Simulation summary

compound & space group & theory & remark & result \\
\hline
orthorhombic La$_4$Au$_2$Zn$_3$Ag$_3$ & No. 42 & vdW-DF-cx & - & near-Fermi-level density of states (DOS, window half-width ≈ 0.4 eV) 0.784 states/eV per atom \\
Pd2PtSn & P4/mmm & optB88-vdW & - & near-Fermi-level density of states (DOS, window half-width ≈ 0.4 eV) 0.358 states/eV per atom; energy of mixing ΔE$_{mix}$ (reference states: Pt$_3$Sn and Pd$_3$Sn, both in space group Pm$\bar{3}$m) -15.16 meV atom⁻¹ \\
YGa & Cmcm & BEEF-vdW & - & near-Fermi-level density of states (DOS, window half-width ≈ 0.4 eV) 0.829 states/eV per atom \\
rhombohedral Ta$_2$WB$_6$ & No. 166 & AM05 & - & near-Fermi-level density of states (DOS, window half-width ≈ 0.4 eV) 0.372 states/eV per atom; max. Γ phonon freq. (computed cell) 853.1 1/cm \\
super-Cmcm indium(III) antimonide & - & HSE12s & - & near-Fermi-level density of states (DOS, window half-width ≈ 0.4 eV) 0.310 states/eV per atom \\
Sr2MgAl3 & Cm & DFT-r2SCAN & - & near-Fermi-level density of states (DOS, window half-width ≈ 0.4 eV) 0.425 states/eV per atom; max. Γ phonon freq. (computed cell) 284.4 1/cm \\
tetragonal TiSe (titanium monoselenide) & No. 123 & DFT (LDA) & - & near-Fermi-level density of states (DOS, window half-width ≈ 0.4 eV) 0.864 states/eV per atom \\
rhombohedral Ta$_2$FeZn$_3$ & No. 166 & vdW-DF-cx & not the ground state & near-Fermi-level density of states (DOS, window half-width ≈ 0.4 eV) 0.885 states/eV per atom; maximum spin magnetic moment on a single atom 1.345 Bohr magnetons \\